Computed values

Crystal	Space group	Case	Theory	Volume [Å³ per atom]
InAl4P5	R3m	+1% biaxial strain in the (0001) plane	GFN1-xTB (tight binding)	22.8
HfZrCN	P4/mmm	-	DFT-r2SCAN	12.3
VCo3S4 (vanadium cobalt sulfide)	P-43m	-	HISS	16.6
LaPbO2Br	I4mm	(001) plane strained biaxially by +1%	MACE-MPA-0 (machine-learned potential)	22.9
CuInAl3GaO8	R3m	-	MACE-MPA-0 (machine-learned potential)	10.5
Ti4ZrN4	I4/m	-1.5% biaxial strain in the (001) plane	DFT-HSE06	10.7
ordered Hg0.75Zn0.25Se	R3m	-	MACE-MPA-0 (machine-learned potential)	29.1
AuAlS2 (gold aluminum sulfide)	R-3m	(0001) plane strained biaxially by +1%	PET-MAD-S 1.6 (machine-learned potential)	19.8